DFT results

* PuRu2Si2 in Fmmm: PBEsol+SOC (remark: not the ground state) magnetization M 0.00 μB/atom
* orthorhombic Sc3Mn2IrSnGe2 in Amm2, orthorhombic, uniaxial strain ε = +4.5% along [010]: r2SCAN meta-GGA magnetization M 0.78 μB/atom
* cubic FeCu7 in Fm-3m, cubic: r2SCAN meta-GGA (remark: not the ground state) magnetization M 0.37 μB/atom
* orthorhombic BaGd2O4 in Pnma, orthorhombic: PBE+U magnetization M 0.00 μB/atom
* tetragonal HgCr2O4 in I41/amd, tetragonal, (100)-plane biaxial strain: -1%: DFT (PBEsol) magnetization M 0.00 μB/atom
* orthorhombic MnCoNi2 in Pmmm, orthorhombic, (001)-plane biaxial strain: -0.75%: DFT (PBEsol) magnetization M 0.00 μB/atom
* hexagonal TiCr2AlC2 in P63/mmc, hexagonal, pressure: 20 GPa: DFT (PBEsol) magnetization M 0.00 μB/atom
* cubic RbKMnF6 in F-43m, cubic, up-up-down-down spin configuration: r2SCAN meta-GGA magnetization M 0.00 μB/atom
* tetragonal ZrNbMn2Ge2 in P4mm, tetragonal, constrained to the ZrNbV2Ge2 lattice: v2-sregTM magnetization M 0.75 μB/atom
* trigonal Fe7RhNi2 in P3m1, trigonal: DFT-LDA (remark: doubtful) magnetization M 0.40 μB/atom
* CoPd5 in R32, -3% biaxial strain in the (0001) plane, other dimensions held: r2SCAN meta-GGA magnetization M 0.64 μB/atom
* hexagonal SrCoSb in P63/mmc, hexagonal, constrained to the SrPdSb lattice: DFT (PBEsol) magnetization M 0.48 μB/atom
* Fe7Ge in Fm-3m, on the lattice of Ni7Ge: HSE06 hybrid DFT magnetization M 2.45 μB/atom
* tetragonal BaEuCu2Se2F2 in P4mm, tetragonal, (001)-plane biaxial strain: +1%: DFT (PBEsol) magnetization M 0.87 μB/atom
* monoclinic Sc2CoNiO6 in P21/c, monoclinic: N12 magnetization M 0.10 μB/atom
* tetragonal MnIr2Al3 in P4/mmm, tetragonal, (110)-plane biaxial strain: -2.4%: rMS-RPBEl magnetization M 0.26 μB/atom
* orthorhombic CoNi7B4 in Cmm2, orthorhombic: PBEsol+SOC magnetization M 0.06 μB/atom
* TaOsAgO6 in P312, +2% biaxial strain in the (0001) plane: OFR2 magnetization M 0.22 μB/atom
* tetragonal CaNiO2 in P4/mmm, tetragonal: DFT (PBEsol) (remark: doubtful) magnetization M 0.11 μB/atom
* rhombohedral Ca2Co3Au in R-3m, rhombohedral: r²SCAN+rVV10 magnetization M 0.66 μB/atom
* tetragonal CoGaGe in P4/nmm, tetragonal, (001)-plane biaxial strain: -2.4%: PBEsol+SOC magnetization M 0.12 μB/atom
* tetragonal Cr3FeCo4 in I4/mmm, tetragonal: AM05 (remark: doubtful) magnetization M 0.00 μB/atom
* monoclinic CuHgF5 in C2/m, monoclinic: HSE06 hybrid DFT magnetization M 0.29 μB/atom
* rhombohedral TaTi3O8 in R-3, rhombohedral: r2SCAN meta-GGA magnetization M 0.08 μB/atom
* hexagonal Ti3Co13 in P-6m2, hexagonal, pressure: 16 GPa: SOGGA magnetization M 0.88 μB/atom
* monoclinic MnI2 in C2/m, monoclinic: TPSSh magnetization M 0.00 μB/atom
* orthorhombic MgVO3 in Cmcm, orthorhombic, (010)-plane biaxial strain: -1%: DFT (PBEsol) magnetization M 0.20 μB/atom
* tetragonal Mn2FePtPd2 in P4mm, tetragonal, uniaxial strain ε = +3% along [110]: DFT (PBEsol) (remark: not the ground state) magnetization M 2.01 μB/atom
* hexagonal Ta2Nb2CrN5 in P-6m2, hexagonal: r2SCAN meta-GGA magnetization M 0.10 μB/atom
* orthorhombic TaMnIr2 in Pmmm, orthorhombic, (001)-plane biaxial strain: +1.5%: DFT (PBEsol) (remark: not the ground state) magnetization M 0.00 μB/atom
* Pd3Co2In2 in C2/m, +1.5% biaxial strain in the (100) plane: MVS magnetization M 0.56 μB/atom
* UNi2Ge2 in I4/mmm: PBEsol+SOC (remark: not the ground state) magnetization M 0.26 μB/atom